Simulation summary

a single Mn adatom at a B step (with a triangular microfacet) of Os(0001) | DFT (PBEsol) (remark: the same calculation in r2SCAN+rVV10 missed its lab check on metal adatoms) | adsorption energy at the step's foot, from the free atom (negative if bound) -4.681 eV
orthorhombic Hf0.5Zr0.5O2(100) on amorphous SiO2, Zr atom (bonded to 6 O at 2.02 to 2.32 Å; 2.2 Å from the defect's centre; 6.3 Å into the orthorhombic Hf0.5Zr0.5O2 from the interface) at an O vacancy (charge 0; 4.5 Å into the orthorhombic Hf0.5Zr0.5O2 from the interface) in a stack | r2SCAN ΔSCF on HSE06 geometries (remark: atoms' shifts narrowly missed their lab check; one small model of the interface; the alloy is an ordered stand-in) | core-level Zr 3d binding-energy shift (relative to the mean line inside the orthorhombic Hf0.5Zr0.5O2 without the defect) -0.85 eV
monoclinic HfO$_{2}$, complex of Mg replacing Hf and the Cu interstitial, charge +2, spin 1/2, about C1 symmetry, nucleus: O with 3 Hf at 2.05 to 2.14 Å, 2.64 Å from the atom with the most spin | hybrid DFT (HSE06) | net p spin on the atom (in its PAW sphere) 0.070 electrons
splitting of surface-bound Ta(HF)(NH) into surface-bound Ta(NH) and HF on the nitrogen-terminated (10$\bar{1}$1) face of the epsilon phase of TaN | optB88-vdW//rev-vdW-DF2 (remark: the same calculation in rev-vdW-DF2 missed its lab check; freeing the products takes more than this barrier; a reactant or product has no intact minimum; further bonds break past the saddle) | activation barrier from the adsorbed reactant 0.09 eV
free-standing ZrO$_{2}$ slab (parent phase: monoclinic P21/c, orientation: (111), cation layers: 5), surface loading of 3 HCl for every 49 Å² of each face | r2SCAN+rVV10 (remark: not checked against measurements) | surface energy (mean of both faces, relative to the crystal and free HCl at 0 K) 0.0 J/m² | energy relative to the bulk monoclinic (P21/c) phase and free HCl at 0 K 6.8 meV per cation
amorphous phase of In-Ga-Zn-O with 3:2:1 cation stoichiometry, Ga atom (bonded to 5 O; 3.20 Å from the defect) at interstitial H (charge -1; as H on metal; nearest metals In at 1.9 Å, In at 2.2 Å, In at 2.7 Å, In at 2.8 Å and Ga at 2.9 Å) | DFT (r2SCAN) (remark: such values missed their lab check; a learned potential made the glass; usually not the lowest form at this charge) | quadrupole coupling C_Q of ⁷¹Ga 15.3 MHz | field-gradient asymmetry η 0.27
hexagonal AlTi$_{2}$C in P6$_{3}$/mmc, interstitial Ge (Ge$_{\mathrm{i}}$) diffusion | DFT (r2SCAN) (remark: not checked against measurements) | migration barrier (within the (001) plane) 0.12 eV | upper bound on the migration barrier (in all three dimensions) 7.62 eV | solution energy at the highest saddle (against bulk Ge) 0.40 eV
P63mc GaN containing 2.7×10²¹ cm⁻³ of Hf_Ga substitutional defects (6.25% of Ga sites), regularly spaced neutral dopants, constrained to the pristine r2SCAN cell, no SO coupling | DFT (r2SCAN) (remark: not checked against measurements) | Fermi level above the conduction band edge (undoped host with as many electrons in jellium) 1.897 eV
diffusion of the pair of substitutional C and a vacancy on Si sites along the Σ5 (310)[001] symmetric tilt grain boundary in fluorite CoSi2 | RPBE (remark: not checked against measurements; a path might leave an antisite behind; a lower path may exist) | migration barrier (along [1-30]) 3.27 eV
O interstitial in amorphous Ga-Zn-O (Ga:Zn = 1:2), site stable as a peroxide at charge 0, O coordinated by Ga (1.94 Å) and Ga (1.94 Å), its partner O by Zn (2.05 Å) and Zn (2.06 Å) | HISS (remark: a learned potential made the glass; not checked against measurements, and a related check on crystals missed; a single hole may be bound too weakly; one site in one model; a lower form exists; includes a lasting rearrangement of the glass) | effective correlation energy U -0.65 eV
amorphous In-Zn oxide (In:Zn = 5:1), In atom (bonded to 6 O; 3.89 Å from the defect) at an O vacancy holding one H (charge -1; as H on metal; the missing O was bonded to 3 In; nearest metals In at 1.7 Å, In at 1.9 Å, In at 2.3 Å, Zn at 3.0 Å and In at 3.8 Å) | DFT (r2SCAN) (remark: such values missed their lab check, which had only other elements; a learned potential made the glass; it may ionize in a larger cell; metals trap two of the electrons, and in HSE06 such forms are almost never as stable as charge +1) | quadrupole coupling C_Q of ¹¹⁵In 323 MHz | field-gradient asymmetry η 0.49
Ga-Zn-O in the amorphous phase (Ga:Zn at. ratio 2:1), O atom (bonded to 2 Ga and 1 Zn at 1.83 to 1.98 Å), quenched structure 4, no defects | DFT (r2SCAN) (remark: such values missed their lab check; a learned potential made the glass) | quadrupole coupling C_Q of ¹⁷O 4.91 MHz | field-gradient asymmetry η 0.59